(N$_2$)_i in low-density a-InGaZnO$_4$ (ρ = 5.53 g cm⁻³), site beside a cavity, molecular N$_2$ when q = 0, no metal–N bond at either end, n-type limit with E$_F$ at the CBM, vs. N$_2$ gas by HSE06 (relaxed in HSE06) (remark: a learned potential made the glass; not checked against measurements; without dispersion; one site in one model; includes a lasting rearrangement of the glass) -> defect formation energy, q = 0 0.67 eV
alpha-quartz SiO$_2$, interstitial silicon, charge +3, spin 1/2, about C1 symmetry, nucleus: O with 3 Si at 1.72 to 1.78 Å, 1.78 Å from the atom with the most spin by DFT-HSE06 (remark: this charge is never the stable one) -> p-orbital spin population in the atom's PAW sphere 0.036 electrons
AlH(Me-amd)* → AlH* + Me-amd* over Ru(0001), Me-amd: N,N'-dimethylacetamidinate by harmonic transition-state theory on rev-vdW-DF2 (remark: this method missed its lab check on barriers) -> log10 k$_{fwd}$ (s⁻¹) at 200 °C 4.5, log10 k$_{fwd}$ (s⁻¹) at 300 °C 5.5, log10 k$_{fwd}$ (s⁻¹) at 400 °C 6.2, log10 of the reverse rate coefficient in s⁻¹ per surface site at 300 °C, for unit coverages of the reacting species 9.5
(2×1)-reconstructed Si(100) carrying one H on every dimer atom, etch step (*Ge)2(*GeH)SiH + H(g) → (*Ge)(*GeH)SiH2 + *Ge• (H• breaking the Si-Ge back bond, from the Si side; Ge in place of three of the site's Si neighbours), in-plane supercell area: 1.18 nm2 by HSE06-D3(BJ)//r²SCAN+rVV10 with a CCSD(T) cluster correction (remark: not checked against measurements) -> ΔE$_{rxn}$ (separated reactants → product) -1.06 eV
bare Mo(110), ordered monolayer of the phosphonic acid C10H6F17O3P (R-PO(OH)2 → RPO3* + H2, R = 1H,1H,2H,2H-perfluorodecyl) by optB88-vdW on rev-vdW-DF2 geometries (remark: this kind of calculation missed its lab check) -> most stable coverage by energy per molecule (among 2.38, 2.86 and 3.58) 3.58 molecules/nm²